Crystal; Case; Theory; Remark; Result
amorphous SiO2 with 4.1×10¹⁴ OH/cm²; "reaction O-[C5H13O2Si]* + MoO2Cl2 → O-MoOCl2(O[C5H13O2Si])* at a full inhibitor layer of trimethoxy(propyl)silane (bound by Si(nPr)(OMe)3 + H* → SiC5H13O2* + CH4O; 2.8 per nm²), less one molecule per cell,, 1.45 nm² slab cell, gas phase at 10 Pa"; transition-state theory on rev-vdW-DF2//r2SCAN+rVV10; "not checked against measurements; from a constrained structure, not a true saddle; one patch of a glass that a learned potential made; the slab has a lower form; the true top may be higher; with estimated vibrations"; log k (base 10, k in s⁻¹) for the surface reaction from the adsorbed state at 400 °C 2.2
amorphous HfO2 with 6.7 OH per nm²; reaction O-H* + Mo(C6H6)2 → O-Mo(C6H6)(C6H6·H)*, 1.19 nm² cell, gas at 10 Pa; transition-state theory on HSE06-D3(BJ)//r2SCAN+rVV10; "r2SCAN+rVV10 missed its lab check on sticking probabilities; a lower path may exist; one patch of a glass that a learned potential made; with estimated vibrations"; log k (base 10, k in s⁻¹) for the surface reaction from the adsorbed state at 250 °C -5.8
amorphous Al2O3 with 7.2×10¹⁴ OH/cm²; "reaction O-[C3H9Si]* + MoO2Cl2 → O-MoOCl2(O[C3H9Si])* at a full inhibitor layer of (diethylamino)trimethylsilane (bound by SiMe3(NEt2) + H* → SiC3H9* + C4H11N; 2.7 per nm²), 1.11 nm² slab cell, gas phase at 10 Pa"; transition-state theory on optB88-vdW//r2SCAN+rVV10; "not checked against measurements; one patch of a glass that a learned potential made; the slab has a lower form; with estimated vibrations"; log k (base 10, k in s⁻¹) for the surface reaction from the adsorbed state at 400 °C 2.7
amorphous Si3N4 with 4.3 NH2 and 4.3 NH per nm²; "reaction [C2H3O2]* + WF6 → F* + [C2H3O2]WF5 at a full inhibitor layer of acetic acid (bound by AcOH + NH2* → C2H3O2* + NH3; 4.3 per nm²), less one molecule per cell,, 1.16 nm² cell, gas at 10 Pa"; transition-state theory on rev-vdW-DF2//r2SCAN+rVV10; "not checked against measurements; a higher saddle may lie on the way; an unconfirmed saddle; its edge-sharing tetrahedra may be unusually reactive; one patch of a glass that a learned potential made; the slab has a lower form; with estimated vibrations"; log k (base 10, k in s⁻¹) for the surface reaction from the adsorbed state at 400 °C 1.3